Calculated properties

formula, space group, theory, calculated Eg [eV]
AlGeO3, P63/mcm, G0W0 with spin-orbit coupling, 6.33
HgZnBe2Te4, I-4, DD-r²SCANH with spin-orbit coupling, 1.96
Tl2PdSe2, Cmc21, hybrid DFT (HSE06), 0.44
TaMo2Si6, I4/mmm, DFT (r2SCAN), 0.00
Ba12Hf6Zr5TiO36, P-3m1, hybrid DFT (HSE06), 4.21
B2P2O7F2, P-3, hybrid DFT (HSE06), 8.52
Sr6YGa(BO3)6, R-3, hybrid DFT (HSE06), 6.53
Ba2SnSbN, R3m, hybrid DFT (HSE06), 1.43